Simulation summary

According to r²SCAN, tetragonal CdSnSe2 [No. 123] has an average DOS within approximately ±0.2 eV of the Fermi level of 0.162 states/eV per atom and an avg. Fermi velocity vF of 7.632 10⁵ m/s. According to PBEsol+SOC, rhombohedral Ti2CoIr3 [No. 166] has an average DOS within approximately ±0.2 eV of the Fermi level of 1.272 states/eV per atom. According to r²SCAN, trigonal ordered Hf0.5Zr0.5N [No. 164] has an average DOS within approximately ±0.2 eV of the Fermi level of 0.263 states/eV per atom. According to HSE12, V8Au [I4/mmm] (+2% biaxial strain in the (001) plane) has an average DOS within approximately ±0.2 eV of the Fermi level of 0.594 states/eV per atom, an energy relative to the unstrained structure of 9.665 meV atom⁻¹ and an average in-plane stress (σxx + σyy)/2 (tensile > 0) of 5.768 GPa. According to SG4, Hf2RuRh [Fm-3m] has an average DOS within approximately ±0.2 eV of the Fermi level of 0.746 states/eV per atom and an avg. Fermi velocity vF of 4.143 10⁵ m/s. At the mBEEF level, trigonal TaW2MoP4 [No. 156] shows an average DOS within approximately ±0.2 eV of the Fermi level of 0.413 states/eV per atom. According to TM, Co2HfSi2 [I4/mmm] (+1.5% biaxial strain in the (100) plane) has an average DOS within approximately ±0.2 eV of the Fermi level of 0.443 states/eV per atom, an energy relative to the unstrained structure of 6.523 meV atom⁻¹ and an average in-plane stress (σxx + σyy)/2 (tensile > 0) of 5.343 GPa. At the WC level, Sr2ScAlO6 [Fm-3m] shows an average DOS within approximately ±0.2 eV of the Fermi level of 0.795 states/eV per atom.